DFT results

r²SCAN run on Nb5PdAu4 intermetallic (P4/mmm) finished: average Bader charge of Nb = 0.98 e, average Bader charge of Pd = -0.94 e, average Bader charge of Au = -0.98 e
r2SCAN+U run on CuIr2O6 (P42/mnm) finished: average Bader charge of Cu = 1.34 e, average Bader charge of Ir = 2.06 e, average Bader charge of O = -0.91 e
r²SCAN run on Eu3O4Br (Cmcm) finished: average Bader charge of Eu = 2.03 e, average Bader charge of O = -1.33 e, average Bader charge of Br = -0.79 e
r²SCAN run on HfPd9Al2 (P4/mmm) finished: average Bader charge of Hf = 1.86 e, average Bader charge of Pd = -0.58 e, average Bader charge of Al = 1.67 e